GGA-PBE run on ZrO₂ [Pca2₁], uniaxially strained by -3% along [010] finished: longest Zr bond length in the first coordination shell = 2.290 angstrom, average transverse strain = 0.872 %
GGA-PBEsol run on ZrNiSi₂ [Pmn2₁], -1.5% biaxial strain parallel to (100) finished: longest Zr bond length in the first coordination shell = 3.379 angstrom, strain perpendicular to the (100) plane = 1.287 %
GGA-PBE run on ZrW₂Mo [P2/m], under an applied pressure of 20 GPa finished: longest Zr bond length in the first coordination shell = 2.760 angstrom, volume change = -7.539 %
GGA-PBE run on ordered Hf₀.₂₅Zr₀.₅Ti₀.₂₅O₂ [Amm2], under an applied pressure of 8 GPa finished: longest Zr bond length in the first coordination shell = 2.066 angstrom, volume change = -4.487 %
GGA-PBEsol run on ZrTaSiGe [Pmm2], -0.5% biaxial strain parallel to (010) finished: longest Zr bond length in the first coordination shell = 3.177 angstrom, strain perpendicular to the (010) plane = 0.485 %
GGA-PBE run on KBiZr2O6 [Pmm2], +2.4% uniaxial strain along [010] finished: longest Zr bond length in the first coordination shell = 2.277 angstrom, average transverse strain = -0.734 %
GGA-PBEsol run on ordered PbZr₀.₅Ti₀.₅O₃ [Amm2] finished: longest Zr bond length in the first coordination shell = 2.316 angstrom
GGA-PBE run on CuZr [Cm], +1.5% biaxial strain in the (001) plane finished: longest Zr bond length in the first coordination shell = 3.368 angstrom, strain perpendicular to the (001) plane = -1.788 %
GGA-PBEsol run on Zr₃MoN₄ [Cmmm], under an applied pressure of 3 GPa finished: longest Zr bond length in the first coordination shell = 2.236 angstrom, volume change = -1.026 %
GGA-PBEsol run on NaLaZr₂O₆ [Imm2], uniaxially strained by +1% along [010] finished: longest Zr bond length in the first coordination shell = 2.146 angstrom, average transverse strain = -0.203 %
GGA-PBEsol run on ZrPtSi4 [Amm2] finished: longest Zr bond length in the first coordination shell = 2.822 angstrom
r²SCAN run on ordered Hf₀.₅Zr₀.₅N [Pmma] finished: longest Zr bond length in the first coordination shell = 2.280 angstrom